Computed values

[RPBE on rescaled r2SCAN geometries] added argon atom in amorphous MoN, mean over cells, most stable site half filled in equilibrium with ideal Ar gas (remark: not checked against measurements; the glass itself settled at a site, which makes this unsure; a most stable site has a host atom moved to another place, and a lower one may have been missed; a site's energy may be too low, if the glass itself settled; a learned potential made the glass): log₁₀ P (gas pressure P in bar) at 25 °C = 72.7, log₁₀ P (gas pressure P in bar) at 100 °C = 59.4, log₁₀ P (gas pressure P in bar) at 400 °C = 35.8